GGA-PBEsol predicts that MnCoO2 [I41/amd] has a D(E) averaged from about 0.2 eV below to about 0.2 eV above E$_{F}$ of 1.008 states/eV per atom, a spin polarization ratio near the Fermi energy of -40.66 % and a largest local magnetic moment (spin contribution) of 3.924 μB. GGA-PBE predicts that Fe$_{4}$Ni [R-3m, no. 166] (under an applied pressure of 4.5 GPa) (remark: doubtful) has a D(E) averaged from about 0.2 eV below to about 0.2 eV above E$_{F}$ of 1.431 states/eV per atom, a spin polarization ratio near the Fermi energy of 2.90 % and a largest local magnetic moment (spin contribution) of 2.073 μB. DFT-LDA predicts that MoTiB$_{2}$ [I4$_{1}$md, no. 109] has a D(E) averaged from about 0.2 eV below to about 0.2 eV above E$_{F}$ of 0.245 states/eV per atom. PW91 predicts that Sr$_{2}$NbTiO$_{6}$ [P4/mmm, no. 123] ((001)-plane biaxial strain: +1%, cell clamped out of plane) has a D(E) averaged from about 0.2 eV below to about 0.2 eV above E$_{F}$ of 0.219 states/eV per atom.